Mo₂Ti₃Nb₄ (P-3m1), on the lattice of Nb4W3Mo2; PBEsol+DMFT; calculated band gap 0.0 eV
Sc₃LaN₄ (P4/mmm); r2SCAN-L; calculated band gap 0.0 eV
In₂Nb₅Ta (I4/mmm); WC; calculated band gap 0.0 eV
Mg₂AgRbSb₂ (P4mm); LDA; calculated band gap 0.0 eV
VPd2Au (P4/mmm); BLYP; calculated band gap 0.0 eV
RuW₂Ta₃ (P3m1); MS2; calculated band gap 0.0 eV
Cs2RbRhCl6 (Fm-3m); HSE06; calculated band gap 3.5 eV
AlNaP₂Se₃S₃ (P1); DD-r2SCANH; calculated band gap 3.7 eV
Zr₃GeO₈ (P-43m), on the lattice of Zr3SnO8; evGW0@r2SCAN; calculated band gap 5.8 eV
In₂Cu₂Co₂TiZr (P-4m2), +0.8% biaxial strain in the (110) plane; HSE06; calculated band gap 0.0 eV
WTi₃SSe₇ (Pm); r²SCAN; calculated band gap 0.0 eV
Al₃NiRu₂ (P4/mmm); LDA; calculated band gap 0.0 eV
Ta₂AlLuO₈ (P2/m), on the lattice of ScAlTa2O8; HSE06; calculated band gap 4.0 eV
MoSeTe (P3m1); HSE03; calculated band gap 0.0 eV
In₄AsSb₃ (P3m1); vdW-DF; calculated band gap 0.0 eV
SnGeSeTe (R3m), at 1 GPa; WC; calculated band gap 0.4 eV
ScPS2 (C2/c); HSE06; calculated band gap 0.0 eV
Ba2SrIn2AsP3 (Cm); PBEsol (remark: doubtful: the gap is so narrow that the bands may be crossed or inverted); calculated band gap 0.1 eV
SrZrAs2O8 (C2/m); r²SCAN; calculated band gap 4.2 eV
SnMgO₃ (P2₁/m), -1.5% biaxial strain in the (001) plane; rVV10; calculated band gap 1.2 eV [experiment: SnMgO3 (phase not stated): optical gap = 3.38 eV (film, direct allowed, spray-deposited from 1:1 Mg:Sn solution, annealed at 500 C, Tauc plot)]
Ca2RhNiZn (Imm2), at 6 GPa; HSE06; calculated band gap 0.0 eV
InCdSbTe (R3m); WC; calculated band gap 0.0 eV
weberite-type TaLa₃O₇; r2SCAN0+SOC; calculated band gap 6.1 eV [experiment: band gap = 4.6 eV (orthorhombic weberite)]
AlGaPBi (Cc); LC-ωPBE; calculated band gap 5.4 eV